Simulation summary

Crystal  Space group  Case  Functional  Remark  Result
cubic Cu  Fm-3m, #225  (111) cleavage with H occupying interstitial sites on the fracture plane, Γ_H = 36.17 nm⁻² (2 per primitive 2D cell), cell charge q = 0, cleaved between atomic planes spaced by 2.06 Å  r²SCAN  not checked against measurements; the guests by themselves already part the crystal  relaxed W<sub>sep</sub> (total for the two surfaces) 0.085 J/m^2
monoclinic HfO<sub>2</sub>  P2<sub>1</sub>/c, #14  cleavage fracture on (001) planes, baddeleyite structure, axes a < b < c, β = 100°, cut between atomic planes 0.21 Å apart, with O outermost on both sides, reconstructed in a cell of 5.11 × 10.36 Å  PBEsol on rescaled r2SCAN geometries  not checked against measurements  Griffith work of fracture after relaxation (both fracture surfaces together, lowest-energy structure identified by r2SCAN) 3.20 J/m^2
Pt  Fm-3m  cleavage through a sheet of Cu on Pt sites in the (111) plane, 3.72 Cu per nm² or 1 per 4 primitive cells of the plane, neutral cell, cut between atomic planes 2.27 Å apart  RPBE on rescaled r2SCAN geometries  not checked against measurements  relaxed W<sub>sep</sub> (total for the two surfaces) 2.79 J/m^2
NaCl  Fm-3m  cleavage on the (111) plane, with a stepped cut in a cell of 7.92 × 7.92 Å at 60°  HSE06 on r2SCAN geometries  not checked against measurements; may depend on the slab's thickness; may be of another magnetic state  Griffith work of fracture after relaxation (both fracture surfaces together, lowest-energy structure identified by r2SCAN) 0.758 J/m^2
hexagonal Co  P6<sub>3</sub>/mmc, #194  cleavage along a (0001) plane doped with Sb at Co sites, antimony sheet concentration 4.78/nm², equivalent to 1 in every 4 primitive planar cells, neutral supercell, split at an interlayer distance of 1.98 Å  GGA-PBEsol  not checked against measurements  relaxed W<sub>sep</sub> (total for the two surfaces) 3.38 J/m^2
hexagonal NTa  P-6m2, #187  cleavage fracture on (0001) planes, isostructural with WC, split between atomic planes initially 1.44 Å apart, exposing Ta on one face and N on the opposite face  PBEsol on rescaled r2SCAN geometries  not checked against measurements; may be of another magnetic state  ideal work of separation to form two surfaces relaxed with (1×1) periodicity 8.33 J/m^2; ideal work of separation W<sub>sep</sub> to create two unrelaxed surfaces 11.45 J/m^2; maximum traction under rigid separation (estimated at the r2SCAN peak-traction opening) 91.6 GPa
hexagonal Ru  P6<sub>3</sub>/mmc, #194  (0001) cleavage with H occupying interstitial sites on the fracture plane, Γ_H = 31.58 nm⁻² (2 per primitive 2D cell), cell charge q = 0, cleaved between atomic planes spaced by 2.13 Å  r2SCAN+rVV10 on r2SCAN geometries  not checked against measurements  relaxed W<sub>sep</sub> (total for the two surfaces) 1.538 J/m^2
cubic Al  Fm-3m, #225  cleavage along a (111) plane doped with Rh at Al sites, rhodium sheet concentration 3.63/nm², equivalent to 1 in every 4 primitive planar cells, neutral supercell, split at an interlayer distance of 2.30 Å  RPBE on rescaled r2SCAN geometries  not checked against measurements  relaxed W<sub>sep</sub> (total for the two surfaces) 1.572 J/m^2
cubic CTi  Fm-3m, #225  cleavage fracture on (111) planes, complementary C- and Ti-terminated surfaces, initial interplanar distance 1.25 Å at the cleavage plane  PBEsol on rescaled r2SCAN geometries  not checked against measurements; may be of another magnetic state  ideal work of separation to form two surfaces relaxed with (1×1) periodicity 10.81 J/m^2; ideal work of separation W<sub>sep</sub> to create two unrelaxed surfaces 12.41 J/m^2; maximum traction under rigid separation (estimated at the r2SCAN peak-traction opening) 79.5 GPa
cubic Fe  Im-3m, #229  cleavage along a (110) plane doped with Ni at Fe sites, nickel sheet concentration 4.55/nm², equivalent to 1 in every 4 primitive planar cells, neutral supercell, split at an interlayer distance of 1.97 Å  RPBE on rescaled PBEsol geometries  not checked against measurements  relaxed W<sub>sep</sub> (total for the two surfaces) 4.16 J/m^2
tetragonal MoSi<sub>2</sub>  I4/mmm, #139  cleavage fracture on (103) planes, C11b structure, cleaved between layers 2.00 Å apart, both surfaces terminated by Mo and Si  PBEsol on rescaled r2SCAN geometries  not checked against measurements; may be of another magnetic state  ideal work of separation to form two surfaces relaxed with (1×1) periodicity 5.11 J/m^2; ideal work of separation W<sub>sep</sub> to create two unrelaxed surfaces 5.33 J/m^2; maximum traction under rigid separation (estimated at the r2SCAN peak-traction opening) 44.2 GPa
Rh  Fm-3m  cleavage on the (100) plane, cut between atomic planes 1.90 Å apart  PBEsol on rescaled r2SCAN geometries  not checked against measurements  ideal work of separation to form two surfaces relaxed with (1×1) periodicity 5.69 J/m^2; ideal work of separation W<sub>sep</sub> to create two unrelaxed surfaces 5.82 J/m^2; maximum traction under rigid separation (estimated at the r2SCAN peak-traction opening) 39.4 GPa
TiN  Fm-3m  cleavage on the (111) plane, cut between atomic planes 1.22 Å apart, with N outermost on one side and Ti on the other  PBEsol on rescaled r2SCAN geometries  not checked against measurements  ideal work of separation to form two surfaces relaxed with (1×1) periodicity 7.69 J/m^2; ideal work of separation W<sub>sep</sub> to create two unrelaxed surfaces 10.62 J/m^2; maximum traction under rigid separation (estimated at the r2SCAN peak-traction opening) 68.4 GPa
cubic AlFe  Pm-3m, #221  cleavage fracture on (110) planes, cleaved between atomic layers 2.01 Å apart, each surface terminated by both Fe and Al  RPBE on rescaled r2SCAN geometries  not checked against measurements  ideal work of separation to form two surfaces relaxed with (1×1) periodicity 4.10 J/m^2; ideal work of separation W<sub>sep</sub> to create two unrelaxed surfaces 4.39 J/m^2; maximum traction under rigid separation (estimated at the r2SCAN peak-traction opening) 31.6 GPa
cubic Al<sub>2</sub>Pt  Fm-3m, #225  cleavage fracture on (100) planes, fluorite-type structure, with a stepped cut in a cell of 4.17 × 8.34 Å  RPBE on rescaled r2SCAN geometries  not checked against measurements  Griffith work of fracture after relaxation (both fracture surfaces together, lowest-energy structure identified by r2SCAN) 2.80 J/m^2
cubic CNb  Fm-3m, #225  cleavage fracture on (111) planes, cut with steps, periodic cell with sides 6.34 and 6.34 Å and included angle 60°  RPBE on rescaled r2SCAN geometries  not checked against measurements  Griffith work of fracture after relaxation (both fracture surfaces together, lowest-energy structure identified by r2SCAN) 5.10 J/m^2